crystal	symmetry	system	functional	Seebeck coefficient S at T = 900 K and doping concentration 1e+18 cm⁻³ [μV K⁻¹]	Seebeck coefficient S at T = 900 K and doping concentration 1e+19 cm⁻³ [μV K⁻¹]	Seebeck coefficient S at T = 900 K and doping concentration 1e+20 cm⁻³ [μV K⁻¹]	Seebeck coefficient S at T = 900 K and doping concentration 1e+21 cm⁻³ [μV K⁻¹]
ordered Mg₀.₅Zn₀.₅S	No. 8	free holes	r2SCAN + SOC	781	583	386	194
cesium aluminum sulfate	No. 164	free holes	r2SCAN + SOC	862	664	465	265